First-principles data

## Bi2Ge3Te6 (space group R3m), -0.8% biaxial strain in the (0001) plane
rev-vdW-DF2 results
strain normal to the (0001) plane: 0.932 %